Computed values

With r2SCAN on HSE06 geometries, we obtain for a substitutional P impurity at the O site in magnesium monoxide (charge 0, spin 1/2, about D3d symmetry, nucleus: Mg with 6 O at 2.09 to 2.12 Å, 3.61 Å from the atom with the most spin, mean of 2 alike) a quadrupole coupling eQVzz/h of ²⁵Mg of 0.58 MHz and a net spin on the atom (in its Voronoi cell) of -0.002 electrons.